Simulation summary

DFT-r2SCAN run on amorphous oxide with a metal composition of In:Ga:Zn = 3:2:1, O atom (bonded to 2 In and 1 Ga; 2.32 Å from the defect) at interstitial H (charge -1; as H on metal; nearest metals Ga at 1.7 Å, Zn at 1.7 Å, Ga at 2.4 Å, In at 2.9 Å and In at 2.9 Å) (remark: such values missed their lab check; a learned potential made the glass; usually not the lowest form at this charge) finished: oxygen-17 quadrupolar coupling C_Q = 5.66 MHz, quadrupolar asymmetry = 0.78
r²SCAN molecular dynamics run on bare Si0.5Ge0.5(100)-p(2×2) with asymmetric dimers, one impact of a neutral 15 eV Ar atom, impinging along the normal, 0.1 Å from the highest Si atom, its line 0.10 Å from an Si 0.9 Å down and 1.97 Å from an Ge 3.1 Å down, 0 K slab, depth counted downward from the host's highest atom, negative above it (remark: one trajectory, not a mean) finished: ΔE_pot(t = 61.9 fs) = 9.51 eV, ΔE_pot(t = 84.9 fs) = 6.34 eV, ΔE_pot(t = 126.9 fs) = 9.57 eV, ΔE_pot(t = 168.9 fs) = 9.87 eV, ΔE_pot(t = 210.9 fs) = 8.97 eV, ΔE_pot(t = 252.9 fs) = 8.10 eV
DFT-r2SCAN run on rhombohedral LaAlO3, N_O center, net magnetization 1 μB (q = +2), 2 μB (q = +1), metastable geometry for q = +1 (remark: one charge is never the lowest (negative U); a lower electronic state was found; such values missed their lab check) finished: relaxation energy in charge state +2, from the equilibrium geometry of charge state +1 = 1.36 eV, Huang–Rhys factor S for relaxation in charge state +2 from the geometry of charge state +1 = 50, effective phonon energy at charge +2, +2/+1 configuration coordinate = 23 meV, effective phonon energy at charge +1, +2/+1 configuration coordinate = 21 meV, PL FWHM (0 K, hole capture, initial charge +1) = 0.51 eV
DFT-r2SCAN run on baddeleyite (ZrO2), Mg_Zr-Si_Zr, charge -2, C1 symmetry, local vibrational mode: the highest of 3 (remark: its lab check passed, but had no case like this; the structure may be metastable in r2SCAN) finished: harmonic frequency = 915 cm-1, harmonic frequency with the defect's ²⁸Si replaced by ³⁰Si = 905 cm-1, harmonic wavenumber after ¹⁶O → ¹⁸O isotopic substitution of one oxygen atom 1.64 Å from the defect's silicon = 897 cm-1
DFT (LDA) run on a bilayer of SnSSe (Se-Sn-S from the bottom) on HfSe2 in AbC CbA stacking, sites lettered from the bottom, anions in capitals, strained to a common lattice (remark: not checked against measurements) finished: energy difference relative to the AbC AcB stacking configuration = 78.43 meV per unit cell, interlayer spacing d (between the facing atomic planes) = 3.555 angstrom, electrostatic potential jump from the vacuum below to the vacuum above = -217.5 mV
optB88-vdW on rev-vdW-DF2 geometries run on bare (001)-oriented monoclinic HfO2 surface, ordered monolayer of the thiol C11H22S (R-SH → RS* + H*, R = undec-10-enyl, H* on a surface anion), surface density 2.53 molecules per nm², 2 in each cell (remark: this kind of calculation missed its lab check; such changes were mostly too negative; the surface may rebuild to a lower form; includes a rearrangement of the surface) finished: work function change upon coating (vacuum level shift, no band bending) = -0.47 eV
r²SCAN ΔSCF on r²SCAN+rVV10 geometries run on hydroxylated β-Ga2O3(010), with 5.8 terminal OH and 5.8 bridging OH per nm², F atom (in F6Mo; bonded to Mo, and to Ga of the surface; accepting an H bond from O; one of 2 alike) of reacted MoF6 (split into F5MoO (with O from the slab, on Ga) and F (on Ga)), coverage 0.73 per nm² (remark: its lab check passed, but had no case like this; other products may be lower) finished: F 1s binding energy (referenced to the vacuum level of the adsorbate-free surface, calibrated to one measured line) = 689.69 eV
PBEsol ΔSCF on r²SCAN+rVV10 geometries run on hydroxylated hexagonal (wurtzite) ZnO(10-10) with terminal OH at 3.0, bridging OH at 3.0 and H2O at 3.0 per nm², surface O atom (bonded to Zn, and to Si of the adsorbate; accepting 2 H bonds from O; 0.1 Å above the adsorbate-free surface's top heavy atom) beside the adsorbed product of the step O-H* + SiMe3(NMe2) → O-SiMe3* + HNMe2, at a coverage of 0.75/nm² (remark: its lab check passed, but had no case like this; the product may have lower forms) finished: O 1s binding energy (referenced to the vacuum level of the adsorbate-free surface, calibrated to one measured line) = 535.17 eV, O 1s binding energy shift relative to the substrate peak = 0.13 eV
LAK on r²SCAN geometries run on amorphous oxide with a metal composition of In:Ga:Zn = 2:3:1, O atom (bonded to 1 In, 1 Ga and 1 Zn; 3.07 Å from the defect) at interstitial H (charge -1; as H on metal; nearest metals Zn at 1.6 Å, Zn at 1.8 Å, In at 2.6 Å, Ga at 3.1 Å and Ga at 3.4 Å) (remark: such values missed their lab check; a learned potential made the glass; usually not the lowest form at this charge; includes a lasting rearrangement of the glass) finished: oxygen-17 quadrupolar coupling C_Q = 3.84 MHz
DD-r²SCAN run on diamond cubic Si, Zn_Si-F_i, total magnetic moment 2 μB for q = +1 and 1 μB for q = 0 (remark: the spin is unsure) finished: (+1/0) level relative to the valence band maximum = 0.03 eV, (+1/0) level's depth below the conduction band minimum = 1.12 eV
r²SCAN ΔSCF on r²SCAN+rVV10 geometries run on bare (110)-oriented surface of rutile-structured TiO2, surface Ti atom (bonded to 5 O, and to C of the adsorbate; 0.9 Å below the adsorbate-free surface's top heavy atom) beside the adsorbed product of the step AlMe3 → AlMe2* + Me*, at a coverage of 0.87/nm² (remark: its lab check passed, but had no case like this; the product may have lower forms; less sure for a transition metal in a compound) finished: Ti 2p3/2 initial-state shift vs. the substrate line = -0.57 eV
DD-PBE0 on HSE06 geometries run on wurtzite AlN (space group P63mc), B_Al-Ca_Al, charge 0, spin 1/2, about Cs symmetry, nucleus: Al with 4 N at 1.87 to 1.92 Å, 1.92 Å from the atom with the most spin (remark: the isotropic part lacks core polarization) finished: ²⁷Al isotropic hyperfine coupling constant = -24.5 MHz, axial part b of the aluminum-27 hyperfine interaction (A∥ = A_iso + 2b) = 1.11 MHz
transition-state theory on RPBE//r²SCAN+rVV10 run on hydroxylated α-Al2O3(0001) (15.3 bridging OH nm⁻²), reaction O-Al(NMe2)2* + H2O → O-Al(NMe2)(OH)* + HNMe2 (co-reactant's ligand exchange; following O-H* + Al(NMe2)3 → O-Al(NMe2)2* + HNMe2; the grafted Al is bonded to one O and one OH of the surface), calculated in a cell of 1.37 square nanometers (remark: r2SCAN+rVV10 missed its lab check on barriers) finished: base-10 logarithm of the rate constant (in s⁻¹) for surmounting the barrier from an intermediate at 100 °C = 5.1, base-10 logarithm of the rate constant (in s⁻¹) for surmounting the barrier from an intermediate at 200 °C = 6.5, base-10 logarithm of the rate constant (in s⁻¹) for surmounting the barrier from an intermediate at 300 °C = 7.5, base-10 logarithm of the rate constant (in s⁻¹) for surmounting the barrier from an intermediate at 400 °C = 8.2
r²SCAN+rVV10 with HSE06 band edges run on stibnite Sb2S3, W_Sb center, Wyckoff position 4c, 5-fold coordinated by S, mean distance 2.70 Å, elemental reservoirs (remark: not checked against measurements) finished: formation energy (E_F = E_g/2) = 0.48 eV, favoured charge state with the Fermi energy at the middle of the band gap = 2 e
DD-PBE0 on HSE06 geometries run on ordered Hf0.5Zr0.5O2 (space group Pc), Al_Zr-C_O, polar orthorhombic phase, Hf and Zr in alternate (001) planes, charge 0, spin 1/2, on the O site with 1 Hf and 2 Zr at a mean 2.11 Å, about C1 symmetry, nucleus: Hf with 7 O at 2.03 to 2.84 Å and 1 C at 2.31 Å, 2.31 Å from the atom with the most spin finished: spin density integrated over the atom's Voronoi cell = 0.000 electrons
DFT-r2SCAN run on amorphous oxide with a metal composition of In:Ga:Zn = 3:1:2, Zn atom (bonded to 4 O and 1 H; to 4 O without the defect; 1.84 Å from the defect) at an O vacancy holding one H (charge -1; as H on metal; the missing O was bonded to 1 In and 2 Zn; nearest metals Zn at 1.8 Å, Zn at 2.0 Å, In at 2.1 Å, In at 3.3 Å and Ga at 3.4 Å) (remark: not checked against measurements; a learned potential made the glass; it may ionize in a larger cell; metals trap two of the electrons, and in HSE06 such forms are almost never as stable as charge +1; without the cell's charged background, about 0.2 eV higher per unit of positive charge; with the core hole its sign may differ) finished: initial-state Zn 1s core-level shift (CLS) from the mean Zn binding energy in the defect-free film = 0.20 eV, initial-state Zn 1s core-level binding energy shift relative to the same atom in the defect-free structure = 0.58 eV
DFT-r2SCAN run on 4H-SiC, As_Si-B_C, on the quasi-cubic site of C and the quasi-cubic site of Si, net spin 1 μB at charge +1 and 0 μB at charge 0 (remark: one charge would lose its carrier to a band; this method missed its lab check) finished: (+1/0) level relative to the valence band maximum = -0.10 eV, (+1/0) level's depth below the conduction band minimum = 2.71 eV
DFT-PBEsol run on Al3Sc (space group Pm-3m), random distribution of Si on the Al sublattice, 5.8 defects per 100 lattice sites, i.e. 8% of the Al sublattice finished: root mean square deviation (RMSD) of atomic positions from the lattice sites = 0.04 angstrom, largest principal strain against the perfect crystal at equal volume, in any cell, uncertain by up to 2 points = 0.2 %
rev-vdW-DF2 run on SiH4* → SiH3* + H* on Co/Si-terminated CoSi(100) with 0.6 iPr-dad per nm², 1.56 nm² cell, iPr-dad: 1,4-diisopropyl-1,4-diazabutadiene (remark: this method missed its lab check on clean surfaces' barriers; the saddle has no imaginary mode on a rigid slab; the saddle is mainly another motion than the bond's breaking) finished: transition-state energy relative to the separately adsorbed products = 0.66 eV, energy of the activated complex relative to the reactant in the gas phase = -1.10 eV
DFT-r2SCAN run on C_i at the asymmetric Σ27 GB of fcc Ir, (1 -4 1)/(-11 -4 5), θ = 35.4°, site 105 of 148, sorted from most to least stable with an ML potential, 1.06 solute atoms nm⁻² (remark: not checked against measurements) finished: solute segregation energy with respect to the most stable solute site in bulk Ir (negative for attraction) = -0.58 eV
PBEsol on rescaled r²SCAN geometries run on TiSi2 (space group Cmcm), freestanding (110) thin film (t = 1.14 nm), 20 atomic planes, both surfaces truncated at the Si plane 0.40 Å above the next Si plane, current in the [1-10] direction at 300 K (remark: not checked against measurements) finished: Sharvin conductance per unit width with E_F shifted by -0.2 eV = 2.95 G₀/nm, Sharvin conductance per unit width with E_F shifted by -0.1 eV = 2.74 G₀/nm, Sharvin conductance per unit width with E_F shifted by +0.1 eV = 3.97 G₀/nm, Sharvin conductance per unit width with E_F shifted by +0.2 eV = 3.45 G₀/nm
ωB97M-V/C-PCM//B3LYP-D4 run on aqueous cleavage of the Si-P bond of SiH2(OH)-PH2 (a cluster model of phosphorus-doped silicon) by F⁻ with NH4⁺, associative mechanism, 3 additional explicit waters, preformed etchant complex at 1 mol/L (remark: this method missed its lab check) finished: reactant-complex free energy at 25 °C, referenced to the free reactants = 17.6 kJ/mol, Gibbs free energy change at 25 °C from the separated reactants to transition state 1 (Si-F bond-forming step) = 39.3 kJ/mol, relative Gibbs energy of intermediate 1 (adduct, 25 °C, separated reactants = 0) = 27.3 kJ/mol, relative free energy of TS2 at 25 °C (Si-P cleavage, separated reactants taken as zero) = 35.0 kJ/mol, Gibbs energy of the 2nd intermediate with respect to the infinitely separated reactants at 25 °C (bond ruptured, new group attached to the centre) = 20.0 kJ/mol, ΔG of the product complex vs. separated reactants (25 °C) = -52.7 kJ/mol
RPBE on r²SCAN geometries run on Y-for-W substitution in amorphous W2C, averaged over sites (remark: not checked against measurements; a learned potential made the glass) finished: substitutional defect formation energy (bulk Y and bulk W reservoirs) = 0.02 eV
RPBE run on Cu diffusion along the Σ9 (221)[1-10] symmetric tilt grain boundary in fcc Rh (remark: the same calculation in r2SCAN missed its lab check) finished: Q ∥ [1-10] (incl. any defect formation) = 1.77 eV, Q ∥ [11-4] (incl. any defect formation) = 1.96 eV, minimum activation energy over directions, referenced to bulk diffusion = -1.44 eV, activation energy in the easiest direction minus the bulk value, plus the segregation energy = -1.55 eV